* RbZnAuS2 (rubidium zinc gold sulfide) in Cmme, orthorhombic: HSE calculated density 5.268 g/cm^3, average nearest-neighbour interatomic distance 2.568 Å, unit-cell edge length a 6.168 Å, cell parameter along the b axis 13.29 Å, c-axis length 6.338 Å, average Zn-site bond length (4 nearest neighbors) 2.387 Å
* NbPt intermetallic in P4/mmm, tetragonal: r²SCAN enthalpy of formation -0.72 eV/atom